Computed values

According to r2SCAN+rVV10, ZnNb4Te8 (space group F-43m) has an effective density of valence states at 300 K of 2.6e+19 per cm³, a distance to the next valence band of its spin of 0.00 eV and a distance to the valence top of the other spin of 0.01 eV.
According to r²SCAN, Rb4CaPu3O12 (space group Im-3m) has an effective density of valence states at 300 K of 3.4e+19 per cm³, a distance to the next valence band of its spin of 0.27 eV and a distance to the valence top of the other spin of 1.28 eV.
According to r2SCAN+rVV10, K2SrUSe4 (space group P2/m) has an effective density of valence states at 300 K of 8.9e+19 per cm³, a distance to the next valence band of its spin of 0.32 eV and a distance to the valence top of the other spin of 1.08 eV.
At the r2SCAN+U level, MgInVO4 (space group P41) shows an effective density of valence states at 300 K of 3.6e+20 per cm³, a distance to the next valence band of its spin of 0.00 eV and a distance to the valence top of the other spin of 1.98 eV.
At the r²SCAN level, GdMg2MnH8 (space group P-3m1) shows an effective density of valence states at 300 K of 3.2e+20 per cm³, a distance to the next valence band of its spin of 0.01 eV and a distance to the valence top of the other spin of 0.10 eV.
According to r2SCAN+U, BaV6O11 (space group Cmcm) has an effective density of valence states at 300 K of 1.5e+20 per cm³, a distance to the next valence band of its spin of 0.00 eV and a distance to the valence top of the other spin of 2.27 eV.
According to r2SCAN+rVV10, Rb4Pr3NpS8 (space group R-3m) has an effective density of valence states at 300 K of 1.2e+20 per cm³, a distance to the next valence band of its spin of 0.00 eV and a distance to the valence top of the other spin of 1.67 eV.
According to r2SCAN+U+rVV10, Na3Tl3CrBr8 (space group C2/m) has an effective density of valence states at 300 K of 1.5e+20 per cm³, a distance to the next valence band of its spin of 0.73 eV and a distance to the valence top of the other spin of 0.85 eV.